Simulation summary

Q: What does DFT (PBEsol) give for Al2 N5 Sc2 Y1 (R-3m, #166) (remark: without LO-TO splitting)?
A: The highest Γ-point phonon frequency is 703 1/cm.

Q: What does DFT (PBEsol) give for W4Pt (R-3m) (remark: without LO-TO splitting)?
A: The highest Γ-point phonon frequency is 188 1/cm.

Q: What does HSE06 hybrid DFT give for C1 Ge2 Pb2 Sn1 (I-4m2, #119) (remark: without LO-TO splitting)?
A: The highest Γ-point phonon frequency is 434 1/cm.

Q: What does HSE06+D3 give for Hf1 S3 (P21/m, #11) (+3.6% shear strain between [100] and [010]) (remark: without LO-TO splitting)?
A: The highest Γ-point phonon frequency is 554 1/cm.
Measurements on unstrained Hf1 S3 (P21/m) find a highest zone-centre phonon of 524 cm⁻¹ (298 K, Ag mode, Raman).

Q: What does DFT-LDA give for ordered Ga0.2Al0.8P0.4As0.6 (I-4m2, #119) (remark: without LO-TO splitting)?
A: The highest Γ-point phonon frequency is 439 1/cm.

Q: What does HSE06 hybrid DFT give for ordered Hg0.2Zn0.8Te (I-4m2, #119) (remark: without LO-TO splitting)?
A: The highest Γ-point phonon frequency is 195 1/cm.

Q: What does DFT (PBEsol) give for rock salt SnSe (remark: without LO-TO splitting)?
A: The highest Γ-point phonon frequency is 39 1/cm.

Q: What does DFT (PBEsol) give for ordered Rb0.5Li0.5Br (Immm, #71) (+0.75% uniaxial strain along [100]) (remark: without LO-TO splitting)?
A: The highest Γ-point phonon frequency is 370 1/cm.

Q: What does PET-OMAD-S (machine-learned potential) give for Ga3P2As (Imm2) (remark: without LO-TO splitting)?
A: The highest Γ-point phonon frequency is 363 1/cm.

Task: estimate the r2SCAN meta-GGA result for As2 Pd1 Pt2 (R-3m, #166) (on the lattice of PdPt2Sb2) (remark: without LO-TO splitting).
Answer: highest Γ-point phonon frequency 176 1/cm

Q: What does r2SCAN meta-GGA give for Sn2GeSiAs4 (I-42m) (remark: without LO-TO splitting)?
A: The highest Γ-point phonon frequency is 334 1/cm.

Task: estimate the r²SCAN+D3(BJ) result for ordered Zr0.5Ti0.5Te2 (C2/m, #12) (remark: without LO-TO splitting).
Answer: highest Γ-point phonon frequency 247 1/cm